Simulation summary

Formula  System  Method  Smallest bond length r(Li–O) at the defect centre [Å]
monoclinic HfO₂  Li_{Hf} center, charge -3, C1 symmetry  PBEsol at r2SCAN's lattice  1.934